According to DFT-PBEsol, orthorhombic Al3Sc2YN6 (Amm2, orthorhombic) has a calculated energy gap of 0.81 eV.

At the Stillinger-Weber (force field) level, cubic Zn4TeSe3 (P-43m, cubic) shows a polycrystalline longitudinal elastic wave velocity vl of 4.657 km s⁻¹, a polycrystalline transverse sound velocity of 2.479 km s⁻¹ and a ΘD (elastic) of 284.6 K.